Simulation summary

In₄AlN₂Sb₃(11-20) surface (R3m), 4.1 Å thick layer by GGA-PBE => ionization potential 4.97 eV
HgZnSeTe(11-20) surface (R3m), 8.6 Å thick layer by GGA-PBEsol => ionization potential 5.31 eV
tin monoxide (Pmn2₁), nanosheet, 1-layer by PBEsol+D3 (remark: doubtful: it relaxed to a cell whose proportions differ from the given one's by over 8%) => ionization potential 5.27 eV [measured: SnO (P4/nmm): ionisation energy 4.65 eV (film, p-type, measured in air, photoelectron spectroscopy in air)]
calcium chloride, (111) slab, thickness ≈ 8 Å, F substituted for the outermost Cl by PBE+D3 => ionization potential 6.26 eV
β-silicon nitride(0001) surface, 7.3 Å thick layer by GGA-PBEsol => ionization potential 5.82 eV
1T-HfSe2 (P-3m1), sheet, 4 layers by GGA-PBE => ionization potential 5.44 eV
ZrSiC2 (P63mc), (11-20) surface, 8.4 Å film by GGA-PBEsol => ionization potential 3.38 eV
Sb8Se6Te3S3, sheet by GGA-PBE (remark: doubtful) => ionization potential 4.91 eV